First-principles data

Zr substituting for Ti in TiMn2Pt in P4/mmm (1 in 8) was studied in DFT (PBEsol), where its substitutional energy equals 0.25 eV.